{"compound": "(101) face of alpha-cristobalite SiO2 carrying 4.9 hydroxyls per square nanometre as single silanols", "system": "surface O atom (bonded to H and Si, and to Ga of the adsorbate; 0.1 Å above the adsorbate-free surface's top heavy atom) beside intact adsorbed Ga(tBu)3, θ = 0.61 nm⁻²", "method": "r2SCAN ΔSCF on r2SCAN+rVV10 geometries", "remark": "its lab check passed, but had no case like this", "O 1s core ionization energy (relative to the vacuum level of the surface with no adsorbate, calibrated using one experimental peak) [eV]": 538.70, "EB(O 1s) − EB(substrate O 1s) [eV]": 0.73, "initial-state contribution to the O 1s core-level shift relative to the substrate peak [eV]": 0.73, "O 1s core-level shift from the substrate line (final-state part only) [eV]": 0.00}
{"compound": "pristine surface of amorphous HfO2", "system": "surface O atom (bonded to 3 Hf, and to Hf of the adsorbate; 1.2 Å below the adsorbate-free surface's top heavy atom) beside reacted HfCl4 (split into Cl3Hf (on Hf and O) and Cl (on Hf)), θ = 0.84 nm⁻²", "method": "HSE06 ΔSCF on r2SCAN+rVV10 geometries", "remark": "its lab check passed, but had no case like this; one small patch, and a learned potential made the glass; other products may be lower", "O 1s core ionization energy (relative to the vacuum level of the surface with no adsorbate, calibrated using one experimental peak) [eV]": 536.04, "EB(O 1s) − EB(substrate O 1s) [eV]": 0.42}